Simulation summary

With ωB97M-V/SMD//B3LYP-D4, we obtain for the aqueous cleavage of the Si-O bond of Si(OH)-O at a corner of the prism Si6O9, on the edge between its two triangles, whose other corners bear H (a cluster model of SiO2) by HF2⁻ (3 further explicit waters, etchant at 1 mol/L, associative path) (remark: this method missed its lab check) an electronic energy of the product complex relative to the separated reactants of -56.9 kJ/mol.
Calculations on Si nitride Si-N bond cleavage by OH⁻ (Si(NH₂)₂F-NHSiH₃ cluster, aqueous phase) (1 further explicit water, etchant at 1 mol/L, associative path) with ωB97M-V/SMD//B3LYP-D4 (remark: this method missed its lab check; with so few waters the separated reactants lie too high, so the etchant seems too reactive) yield an electronic energy of the product complex relative to the separated reactants of -94.4 kJ/mol.
Calculations on Si-Si bond cleavage in Si(OH)₂F-SiH₃ (a cluster model of silicon) by OH⁻ in aqueous solution (3 further explicit waters, etchant at 1 mol/L, associative path) with ωB97M-V/SMD//B3LYP-D4 (remark: this method missed its lab check) yield an electronic energy of the product complex relative to the separated reactants of -198.1 kJ/mol.
Calculations on aqueous-phase scission of the silicon–germanium bond in SiH(GeH₃)(OH)-GeH₃ (a molecular model for SiGe) by HF (3 further explicit waters, etchant at 1 mol/L, associative path) with ωB97M-V/SMD//B3LYP-D4 (remark: this method missed its lab check) yield an electronic energy of the product complex relative to the separated reactants of -128.3 kJ/mol.
With ωB97M-V/SMD//B3LYP-D4, we obtain for the aqueous cleavage of the In-O bond of In(OH)2(H2O)-OIn(OH)2(H2O) (a cluster model of In2O3) by H2PO4⁻ (3 further explicit waters, etchant at 1 mol/L, a path on which the metal first binds the new group) (remark: this method missed its lab check; includes the metal's uptake of water; the metal may hold too few waters; forms with a further bridge, which can be much lower, were left out) an electronic energy of the product complex relative to the separated reactants of -126.0 kJ/mol.
With ωB97M-V/SMD//B3LYP-D4, we obtain for the aqueous cleavage of the Hf-O bond of Hf(OH)3-OY(OH)2(H2O) (a cluster model of doped or mixed HfO2) by acid hydrolysis with H3O⁺ (3 further explicit waters, etchant at 1 mol/L, hydrolysis) (remark: this method missed its lab check; a structure keeps a stray imaginary mode; includes the metal's uptake of water; the metal may hold too few waters; forms with a further bridge, which can be much lower, were left out) an electronic energy of the product complex relative to the separated reactants of -191.4 kJ/mol.
With ωB97M-V/SMD//B3LYP-D4, we obtain for hydrolysis of Si(GeH₃)(OH)₂–GeH₃ (a cluster mimicking SiGe) at the Si–Ge bond promoted by NH₃(aq) (3 further explicit waters, etchant at 1 mol/L, associative path) (remark: this method missed its lab check) an electronic energy of the product complex relative to the separated reactants of -135.8 kJ/mol.
Calculations on the wet-etch step in which H₃PO₄ and H₃O⁺ in water jointly break the Si-O bond of the SiO₂ cluster model Si(OSiH₃)(OH)₂-OSiH₃ (3 further explicit waters, etchant at 1 mol/L, its parts already together, associative path) with ωB97M-V/SMD//B3LYP-D4 (remark: this method missed its lab check) yield an electronic energy of the product complex relative to the separated reactants of -36.1 kJ/mol.